At the PET-OMat-S (machine-learned potential) level, the Al-Pt-Cu compound Al2Pt3Cu2 in R3m shows a modulus of rigidity (Hill average) of 54.95 GPa, a Hill Young's modulus E_H of 148.3 GPa, an elastic modulus C11 of 234.0 GPa, an elastic modulus C12 of 129.1 GPa, an elastic modulus C13 of 114.4 GPa and an elastic modulus C33 of 293.6 GPa.
According to r2SCAN, MnP-type PdSi in Pnma (+0.75% uniaxial strain along [010]) has a DOS within ~0.2 eV of E_F of 0.228 states/eV per atom, a strain energy of 0.286 meV/atom and a uniaxial stress (+ tensile, − compressive) of 0.827 GPa.
At the r2SCAN level, palladium iron chloride (PdFeCl4) in I-4 (spins parallel) shows a total magnetic moment per atom of 0.67 Bohr magnetons per atom.
At the PBEsol level, CoIrNi4Zn2C2 in I4/mmm shows a DOS within ~0.2 eV of E_F of 0.636 states/eV per atom, a modulus of rigidity (Hill average) of 92.15 GPa, a Hill Young's modulus E_H of 244.7 GPa, an elastic modulus C11 of 328.1 GPa, an elastic modulus C12 of 211.4 GPa and an elastic modulus C13 of 135.9 GPa.
At the r2SCAN level, YSi2 in P6/mmm shows a DOS within ~0.2 eV of E_F of 0.552 states/eV per atom and an avg. Fermi velocity v_F of 7.400 10⁵ m/s.
At the PBEsol+DMFT level, magnesium chromium nickel oxide (Mg5CrNi2O8) in P4/mmm shows a max. long-lived d moment (PM state) of 3.855 Bohr magnetons and a largest instantaneous d-shell moment m_inst of 3.921 Bohr magnetons.
At the r²SCAN+SOC level, Mg2Y2Rh4SnSi3 in C2/m shows a calculated band gap of 0.00 eV.
According to PBEsol, the Pt-Ag-Au compound Pt6AgAu in P4/mmm (-1.5% biaxial strain in the (001) plane) has an average volume per atom of 15.3 Å^3/atom.